DFT results

With PET-OMat-S (machine-learned potential), we obtain for Sb₄CuNiC₂S₄ (Cm, no. 8) (remark: doubtful) an energy of mixing from Sb2CuCS2 and Sb2NiCS2 in the P3m1 structure of 2.624 meV/atom.